the Si–N scission of a water-solvated silicon nitride cluster (Si(OH)3-N(SiH3)2) by HF in combination with the H3O⁺ cation (3 additional explicit water molecules, 1 M preassociated etchant, associative pathway) was studied in ωB97M-V/C-PCM//B3LYP-D4 (remark: this method missed its lab check), where its Gibbs energy of the reactant complex relative to the separated reactants (25 °C) equals 30.6 kJ/mol, its Gibbs energy of the first transition state relative to the separated reactants (Si-F forms and 2 H transfers, 25 °C) equals 46.1 kJ/mol, its Gibbs energy of the intermediate relative to the separated reactants (adduct, 25 °C) equals 8.1 kJ/mol, its Gibbs energy of the second transition state relative to the separated reactants (Si-N breaks, 25 °C) equals 12.8 kJ/mol and its Gibbs energy of the product complex relative to the separated reactants (25 °C) equals -47.5 kJ/mol.

the aqueous cleavage of the Si-O bond of Si(CH3)3-OSi(OH)3 (a cluster model of a silylated oxide or low-k film) by NH2OH (by its O) (direct mechanism with no adduct intermediate, 3 additional explicit waters, etchant concentration 1 mol/L) was studied in LC-ωPBE-D3(BJ)/SMD//B3LYP-D4 (remark: this method missed its lab check), where its Gibbs energy of the reactant complex relative to the separated reactants (25 °C) equals 17.0 kJ/mol, its Gibbs energy of the transition state relative to the separated reactants (Si-O forms and Si-O breaks, 25 °C) equals 120.3 kJ/mol and its Gibbs energy of the product complex relative to the separated reactants (25 °C) equals 41.9 kJ/mol.

the aqueous cleavage of the Si-O bond of SiF-O at a corner of the cube Si8O12, whose other corners bear H (a cluster model of SiO2) by water (in neat water with 3 additional explicit waters, associative route) was studied in LC-ωPBE-D3(BJ)/SMD//B3LYP-D4 (remark: this method missed its lab check), where its Gibbs energy of the reactant complex relative to the separated reactants (25 °C) equals 23.8 kJ/mol, its Gibbs energy of the first transition state relative to the separated reactants (Si-O forms, 25 °C) equals 53.1 kJ/mol, its Gibbs energy of the first intermediate relative to the separated reactants (adduct, 25 °C) equals 15.2 kJ/mol, its Gibbs energy of the second intermediate relative to the separated reactants (adduct, 25 °C) equals 26.3 kJ/mol, its Gibbs energy of the third transition state relative to the separated reactants (Si-O breaks and H transfer, 25 °C) equals 60.3 kJ/mol and its Gibbs energy of the product complex relative to the separated reactants (25 °C) equals 17.1 kJ/mol.

the aqueous oxidation of the Si-Ge bond of Si(GeH3)3-GeH3 (a cluster model of SiGe) by peracetic acid (3 further explicit waters, etchant at 1 mol/L, one-step oxidation) was studied in ωB97M-V/SMD//B3LYP-D4 (remark: this method missed its lab check), where its Gibbs energy of the reactant complex relative to the separated reactants (25 °C) equals 20.3 kJ/mol, its Gibbs energy of the transition state relative to the separated reactants (Si-O forms, Ge-O forms, Si-Ge breaks, O-O breaks and H transfer, 25 °C) equals 130.2 kJ/mol and its Gibbs energy of the product complex relative to the separated reactants (25 °C) equals -380.5 kJ/mol.

the cleavage of the Ga–N bond by aqueous H2PO4⁻ in the Ga(OH)2(H2O)-NHGa(OH)2(H2O) cluster model of GaN (3 extra explicit H2O, [etchant] = 1 M, incoming ligand coordinates to the metal first) was studied in LC-ωPBE-D3(BJ)/SMD//B3LYP-D4 (remark: this method missed its lab check; includes the metal's uptake of water; the metal may hold too few waters; forms with a further bridge, which can be much lower, were left out), where its Gibbs energy of the reactant complex relative to the separated reactants (25 °C) equals -19.5 kJ/mol, its Gibbs energy of the first transition state relative to the separated reactants (Ga-O forms, 25 °C) equals 7.2 kJ/mol, its Gibbs energy of the intermediate relative to the separated reactants (with the bond whole and a new group other than water on the metal, 25 °C) equals -42.7 kJ/mol, its Gibbs energy of the second transition state relative to the separated reactants (Ga-N breaks, 25 °C) equals 21.2 kJ/mol and its Gibbs energy of the product complex relative to the separated reactants (25 °C) equals -42.6 kJ/mol.

the wet-chemical oxidation of the Ge-Si bond in SiGe (Ge(SiH3)(OH)2-SiH3 cluster) by F⁻-containing aqueous H2O2 (stepwise oxidation mechanism, with 3 additional explicit waters, etchant as a preformed complex at 1 M) was studied in ωB97M-V/C-PCM//B3LYP-D4 (remark: this method missed its lab check), where its Gibbs energy of the reactant complex relative to the separated reactants (25 °C) equals 8.8 kJ/mol, its Gibbs energy of the first intermediate relative to the separated reactants (with the bond whole, 25 °C) equals -6.2 kJ/mol, its Gibbs energy of the second transition state relative to the separated reactants (Si-O forms, Ge-Si breaks and H transfer, 25 °C) equals 26.5 kJ/mol, its Gibbs energy of the second intermediate relative to the separated reactants (with the bond broken and nothing in its place, 25 °C) equals -9.1 kJ/mol, its Gibbs energy of the third transition state relative to the separated reactants (Si-F breaks, 25 °C) equals 41.2 kJ/mol and its Gibbs energy of the third intermediate relative to the separated reactants (with the bond broken and nothing in its place, 25 °C) equals 17.3 kJ/mol.

Within PBE0-D3(BJ)/SMD//B3LYP-D4, aqueous-phase Si–Cl bond breaking induced by the OH⁻ ion in Si(SiH3)3–Cl (model cluster for halogen-etched silicon) (direct mechanism with no adduct intermediate, 3 additional explicit waters, etchant concentration 1 mol/L) (remark: this method missed its lab check) is found to have a Gibbs energy of the reactant complex relative to the separated reactants (25 °C) of 46.5 kJ/mol and a Gibbs energy of the product complex relative to the separated reactants (25 °C) of -66.3 kJ/mol.

the aqueous oxidation of the Si-Ge bond of SiH2F-GeH3 (a cluster model of SiGe) by HO2⁻ (3 further explicit waters, etchant at 1 mol/L, multistep oxidation) was studied in DLPNO-CCSD(T)/CBS//B3LYP-D4 plus ωB97M-V/SMD solvation (remark: this method missed its lab check), where its Gibbs energy of the reactant complex relative to the separated reactants (25 °C) equals 23.1 kJ/mol, its Gibbs energy of the intermediate relative to the separated reactants (adduct, 25 °C) equals -33.1 kJ/mol, its Gibbs energy of the second transition state relative to the separated reactants (Ge-O forms, Si-Ge breaks and O-O breaks, 25 °C) equals -15.9 kJ/mol and its Gibbs energy of the product complex relative to the separated reactants (25 °C) equals -476.5 kJ/mol.

Within PBE0-D3(BJ)/SMD//B3LYP-D4, aqueous-phase Si–H bond scission by H3PO4 in the native silicon oxide model cluster Si(OSiH3)3-H (explicit solvation by 3 further H2O, 1 mol dm⁻³ etchant, by an associative mechanism) (remark: this method missed its lab check) is found to have a Gibbs energy of the reactant complex relative to the separated reactants (25 °C) of 33.4 kJ/mol, a Gibbs energy of the intermediate relative to the separated reactants (adduct, 25 °C) of 62.5 kJ/mol, a Gibbs energy of the second transition state relative to the separated reactants (Si-H breaks and H transfer, 25 °C) of 97.8 kJ/mol and a Gibbs energy of the product complex relative to the separated reactants (25 °C) of -63.7 kJ/mol.

Within r2SCAN-D4/SMD//B3LYP-D4, the aqueous cleavage of the B-N bond of B(OH)2-NHB(NH2)2 (a cluster model of boron nitride) by F⁻ (explicit solvation by 3 further H2O, 1 mol dm⁻³ etchant, by an associative mechanism) (remark: this method missed its lab check) is found to have a Gibbs energy of the reactant complex relative to the separated reactants (25 °C) of 16.3 kJ/mol, a Gibbs energy of the first transition state relative to the separated reactants (B-F forms, 25 °C) of 62.2 kJ/mol, a Gibbs energy of the first intermediate relative to the separated reactants (adduct, 25 °C) of 46.0 kJ/mol, a Gibbs energy of the second transition state relative to the separated reactants (H transfer, 25 °C) of 56.5 kJ/mol, a Gibbs energy of the second intermediate relative to the separated reactants (adduct, 25 °C) of 50.3 kJ/mol and a Gibbs energy of the third transition state relative to the separated reactants (H transfer, 25 °C) of 54.1 kJ/mol.

Within PBE0-D3(BJ)/SMD//B3LYP-D4, the aqueous cleavage of the Ge-H bond of GeH(SiH3)2-H (a cluster model of SiGe) by OH⁻ (3 further explicit waters, etchant at 1 mol/L, direct path with no adduct) (remark: this method missed its lab check) is found to have a Gibbs energy of the reactant complex relative to the separated reactants (25 °C) of 33.8 kJ/mol, a Gibbs energy of the transition state relative to the separated reactants (Ge-O forms, Ge-H breaks and H transfer, 25 °C) of 119.6 kJ/mol and a Gibbs energy of the product complex relative to the separated reactants (25 °C) of 28.2 kJ/mol.

the hydrolysis of the Si–O bond in SiH(OH)2–OSiH3 (hydrogen silsesquioxane cluster model) in water (in neat water with 3 additional explicit waters, associative route) was studied in r2SCAN-D4/SMD//B3LYP-D4 (remark: this method missed its lab check), where its Gibbs energy of the reactant complex relative to the separated reactants (25 °C) equals 6.3 kJ/mol, its Gibbs energy of the intermediate relative to the separated reactants (adduct, 25 °C) equals 68.8 kJ/mol and its Gibbs energy of the product complex relative to the separated reactants (25 °C) equals 17.3 kJ/mol.

Within PBE0-D3(BJ)/SMD//B3LYP-D4, H2O2-mediated Si–O bond scission in the SiO2 model cluster Si(OSiH3)(OH)2-OSiH3 in water without cleavage of the etchant's O–O bond (explicit solvation by 3 further H2O, 1 mol dm⁻³ etchant, by an associative mechanism) (remark: this method missed its lab check) is found to have a Gibbs energy of the reactant complex relative to the separated reactants (25 °C) of 16.4 kJ/mol, a Gibbs energy of the first transition state relative to the separated reactants (Si-O forms and H transfer, 25 °C) of 72.0 kJ/mol, a Gibbs energy of the first intermediate relative to the separated reactants (adduct, 25 °C) of 68.3 kJ/mol, a Gibbs energy of the second transition state relative to the separated reactants (H transfer, 25 °C) of 81.0 kJ/mol, a Gibbs energy of the second intermediate relative to the separated reactants (adduct, 25 °C) of 82.2 kJ/mol and a Gibbs energy of the third transition state relative to the separated reactants (Si-O breaks, 25 °C) of 86.3 kJ/mol.

the silicon nitride wet-etch step in which H2O cleaves the Si-N bond of the model cluster Si(NHSiH3)(OH)2-NHSiH3 in aqueous solution (in neat water with 3 additional explicit waters, associative route) was studied in PBE0-D3(BJ)/SMD//B3LYP-D4 (remark: this method missed its lab check), where its Gibbs energy of the reactant complex relative to the separated reactants (25 °C) equals 8.0 kJ/mol, its Gibbs energy of the first transition state relative to the separated reactants (Si-O forms and 2 H transfers, 25 °C) equals 84.9 kJ/mol, its Gibbs energy of the first intermediate relative to the separated reactants (adduct, 25 °C) equals 85.1 kJ/mol, its Gibbs energy of the second transition state relative to the separated reactants (H transfer, 25 °C) equals 86.2 kJ/mol, its Gibbs energy of the second intermediate relative to the separated reactants (adduct, 25 °C) equals 27.4 kJ/mol and its Gibbs energy of the product complex relative to the separated reactants (25 °C) equals -17.1 kJ/mol.

Within ωB97M-V/SMD//B3LYP-D4, the aqueous cleavage of the Si-O bond of Si(OSiH3)3-OH (a cluster model of SiO2) by acetic acid (3 further explicit waters, etchant at 1 mol/L, associative path) (remark: this method missed its lab check) is found to have a Gibbs energy of the reactant complex relative to the separated reactants (25 °C) of 14.9 kJ/mol, a Gibbs energy of the first transition state relative to the separated reactants (Si-O forms and H transfer, 25 °C) of 64.5 kJ/mol, a Gibbs energy of the intermediate relative to the separated reactants (adduct, 25 °C) of 53.6 kJ/mol, a Gibbs energy of the second transition state relative to the separated reactants (Si-O breaks, 25 °C) of 62.8 kJ/mol and a Gibbs energy of the product complex relative to the separated reactants (25 °C) of 42.6 kJ/mol.

Within PBE0-D3(BJ)/SMD//B3LYP-D4, H2O2-mediated V–O bond scission in the V2O5 model cluster VO(OH)2-OVO(OH)2 in water without cleavage of the etchant's O–O bond (3 extra explicit H2O, [etchant] = 1 M, incoming ligand coordinates to the metal first) (remark: this method missed its lab check; includes the metal's uptake of water; the metal may hold too few waters; forms with a further bridge, which can be much lower, were left out) is found to have a Gibbs energy of the reactant complex relative to the separated reactants (25 °C) of 17.3 kJ/mol, a Gibbs energy of the first transition state relative to the separated reactants (V-O forms, 25 °C) of 40.1 kJ/mol, a Gibbs energy of the first intermediate relative to the separated reactants (with the bond whole and a new group other than water on the metal, 25 °C) of 36.3 kJ/mol, a Gibbs energy of the second intermediate relative to the separated reactants (with the bond whole and a new group other than water on the metal, 25 °C) of 7.4 kJ/mol, a Gibbs energy of the third transition state relative to the separated reactants (V-O forms and H transfer, 25 °C) of 29.3 kJ/mol and a Gibbs energy of the third intermediate relative to the separated reactants (with the bond whole and a new group other than water on the metal, 25 °C) of -17.4 kJ/mol.